Simulation summary

Crystal & Symmetry & Case & Method & Remark & Ionization energy [eV] & expt. \\
\hline
MgZrN2 & I41/amd & (101)-oriented surface, 8.0 Å thick layer & r2SCAN+SOC & - & 4.5 & - \\
VAlF5 & Immm & (001) surface, 11.3 Å film & GAM & - & 5.9 & - \\
NiTaO4 & I41md & (110)-oriented surface, 7.0 Å thick layer & DFT-r2SCAN & - & 7.6 & - \\
SrCaTi2O6 & I-42m & (100)-oriented surface, 10.8 Å thick layer & DFT-HSE06 & - & 7.2 & - \\
Hg5Se2Te3 & I-4m2 & (100)-oriented surface, 9.0 Å thick layer & TM & - & 5.1 & - \\
In2S3 & Cm & sheet, 1-layer-thick film & HSE06+D3 & doubtful & 7.2 & - \\
Ba2SrFeO6 & I4/m & (100)-oriented surface, 5.9 Å thick layer & HSEsol & doubtful: this k-mesh is coarse for a metal & 4.7 & - \\
CuI & P-3m1 & sheet, 2 layers & HSE06+D3 & - & 5.6 & CuI (F-43m): ionisation energy = 6 eV (photoemission threshold) \\
In2Ga4As3Sb3 & P31m & (10-10)-oriented surface, 12.7 Å thick layer & DFT-r2SCAN & - & 4.9 & - \\
MnS6F2 & C2/m & sheet, 1-layer-thick film & DFT (LDA) & not the ground state & 4.6 & - \\
InAsF6 & R-3 & (11-20) surface, 11.4 Å film & DFT-r2SCAN & - & 7.9 & - \\
SrCaSn & F-43m & (110)-oriented surface, 10.9 Å thick layer & DFT-HSE06 & - & 3.4 & - \\
SrI2 & R-3m & sheet, 2-layer stack & r2SCAN+D4 & - & 7.1 & - \\
ZrI2 & - & S-for-I substitution (site 1 of 2) in a sheet, site fraction 1/24 & HISS & doubtful & 4.5 & - \\
BaSnO3 & R-3 & (11-20) surface, 5.7 Å film & DFT-r2SCAN & - & 5.6 & BaSnO3 (Pm-3m): ionisation energy = 7.01 eV \\
MgZnS2 & Pnma & (100)-oriented surface, 9.4 Å thick layer & DFT (LDA) & - & 5.9 & - \\
Sr5Se4Te & I4/m & (100)-oriented surface, 19.9 Å thick layer & DFT-PBEsol & - & 4.4 & - \\
KLiZnTe2 & I-4m2 & (100)-oriented surface, 17.3 Å thick layer & DFT-HSE06 & - & 5.0 & - \\
AlZrTaO6 & P42nm & (100)-oriented surface, 7.0 Å thick layer & MS0 & - & 7.8 & - \\
Ca2SiS4 & Fddd & (001)-oriented surface, 11.2 Å thick layer & PBEsol+D3(BJ)-ATM & - & 6.1 & - \\
Na5Cl4Br & C2/m & (110)-oriented surface, 15.1 Å thick layer & DFT-r2SCAN & - & 6.6 & - \\
Hf3Pt2Se10 & C2/m & sheet, 2-layer stack & HSE06+D3 & - & 5.8 & - \\
Cs2NaScH6 & Fm-3m & (110) surface, 6.3 Å film & DFT-HSE06 & - & 5.3 & - \\
PtPdSe4 & C2/m & sheet, 1-layer-thick film & rVV10 & - & 5.7 & - \\